Computed values

Crystal  Symmetry  Method  Calculated band gap [eV]
KLiCu2Si4O12  C2/m, monoclinic  HSEsol  2.99
Nb2AuC  R-3m, rhombohedral  r2SCAN  0.00
BeSiAs2  P-4m2, tetragonal  HSE06  1.32
LaRuGe  P4/nmm, tetragonal  HSE06  0.00